Simulation summary

compound  system  functional  remark  harmonic vibrational frequency [1/cm]
OH-terminated amorphous SiO₂ (4.1 OH nm⁻²)  band of the skeletal bend at CH bonded to two C and Ru (mixed with the bend of CH bonded to two C and Ru; skeletal bend at Ru bonded to five C and two O; one mode per cell) at the reacting site before the step O-H* + O-Ru(EtCp)* → (O)2Ru* + EtCpH (earlier: Ru(EtCp)(dmpd) binds at O-H and loses dmpd as Hdmpd; dmpd = 2,4-dimethylpentadienyl), 1.5 nm² cell  rev-vdW-DF2  such values missed their lab check in r2SCAN+rVV10; one small patch, and a learned potential made the glass  804